[r2SCAN with HSE06 band edges] Bi on InGaAs2(110) (remark: this method failed a lab check: a barrier's change between two contacts on one III–V crystal; this method failed a lab check: a barrier's change between two nitrides or other such compounds on Si or Ge): electron barrier = 0.0184 eV, hole barrier = 0.501 eV
[r2SCAN+rVV10 with HSE06 band edges] B1 holmium nitride (100) contacted by face-centered cubic gold(111) (remark: this method failed a lab check: a barrier's change between two metals on one substrate; 4f levels left out): electron barrier = 0.0790 eV, hole barrier = 0.750 eV
[r2SCAN+rVV10 with HSE06 band edges] cubic zinc telluride (110) contacted by MgCu2-type ScNi₂(111) (remark: this method failed a lab check: a barrier's change between two metals on one substrate): electron barrier = 0.679 eV, hole barrier = 1.36 eV
[r2SCAN+rVV10 with HSE06 band edges] tetragonal krypton difluoride (112) contacted by hexagonal carbon(0001) (remark: this method failed a lab check: a barrier's change between two metals on one substrate): electron barrier = 0.518 eV, hole barrier = 4.13 eV